DFT results

formula & symmetry & case & theory & remark & result \\
\hline
tetragonal PbFI & P4/nmm & - & HSE06@PBE & - & calculated smallest direct gap 2.665 eV \\
triclinic CrCo$_{2}$Ba$_{2}$F$_{12}$ & P$\bar{1}$ & - & PBE+U & - & energy of formation -3.2 eV/atom \\
Na2F & P-3m1 & - & GGA-PBEsol & - & density 1.846 g/cm³; mean distance to the nearest neighbour 2.372 Å; lattice constant a 3.387 Å; lattice constant c 5.885 Å; mean distance from the Na site to its 3 nearest neighbours 2.372 Å \\
tetragonal Nb$_{3}$Ca$_{2}$NaO$_{10}$ & P4/mmm & - & r2SCAN meta-GGA & - & lowest optical phonon at the zone centre (negative if imaginary) -136.8 cm⁻¹ \\
AlBN2 & P3m1 & -1.2% uniaxial strain along [0001] & GGA-PBE & - & calculated band gap 4.4 eV \\
monoclinic Sn$_{9}$Pb & C2 & - & PET-OMat-S (machine-learned potential) & - & lowest optical phonon at the zone centre (negative if imaginary) 34.33 cm⁻¹ \\
tetragonal ordered Ba$_{0.5}$Ca$_{0.5}$F$_{2}$ & P4/mmm & - & WC & - & mean electron mass 0.62 m_e \\
TaNb2N3 & Cm & - & optB86b-vdW & - & calculated band gap 0.4 eV \\
cubic Sr$_{3}$AsSb & Pm$\bar{3}$m & - & GGA-PBEsol & doubtful: the gap is so narrow that the bands may be crossed or inverted & calculated smallest direct gap 0.126 eV \\
orthorhombic AlGaNAs & Pmm2 & - & GGA-PBE & - & density 4.647 g/cm³; mean distance to the nearest neighbour 2.115 Å; lattice constant a 3.519 Å; lattice constant b 3.678 Å; lattice constant c 5.124 Å; mean distance from the As site to its 4 nearest neighbours 2.403 Å \\
SbB2As3 & P-6m2 & - & DFT-LDA & - & calculated band gap 0.0 eV \\
tetragonal ordered PbZr$_{0.5}$Ti$_{0.5}$O$_{3}$ & I4mm & - & GGA-PBEsol & - & volume 13 Å³/atom \\